Simulation summary

tetragonal MnFe<sub>2</sub>Pt<sub>2</sub>Ni<sub>5</sub> (P4/mmm, no. 123) / LDA / density of states within about 0.4 eV of the Fermi level: 1.431 states/eV per atom / spin polarisation near the Fermi level: -11.85 % / largest spin moment on one atom: 2.568 μB
tetragonal Ba<sub>2</sub>Ca<sub>2</sub>PBiO (I4mm, no. 107), neutral vacancy on the phosphorus sublattice, 35-atom cell / vdW-DF2 (remark: doubtful) / net spin moment of the cell: 0.497 μB / largest spin moment on one atom: 0.010 μB
tetragonal La<sub>2</sub>Rh<sub>3</sub>AlSi<sub>4</sub> (P-4m2, no. 115) / rev-vdW-DF2 / density of states within about 0.4 eV of the Fermi level: 0.575 states/eV per atom
tetragonal MnFeNi<sub>2</sub> (P4/mmm, no. 123) / r2SCAN-L / density of states within about 0.4 eV of the Fermi level: 0.850 states/eV per atom / largest spin moment on one atom: 3.291 μB
monoclinic barium bismuth oxyborate (C2/m, no. 12), neutral vacancy on the bismuth sublattice, 42-atom cell / optB88-vdW / net spin moment of the cell: 1 μB / largest spin moment on one atom: 0.293 μB
(10-10)-oriented trigonal Cd<sub>6</sub>SSe<sub>5</sub> surface (P31m, no. 157), 19.2 Å film / r²SCAN / electron affinity: 4.49 eV
tetragonal MgPd<sub>8</sub> (I4/mmm, no. 139) / r2SCAN+SOC / calculated band gap: 0.00 eV
tetragonal Y<sub>5</sub>Ru<sub>4</sub>Ga (P4/mmm, no. 123) / PET-OMAD-S (machine-learned potential) / lowest optical phonon at the zone centre (negative if imaginary): 40.57 cm⁻¹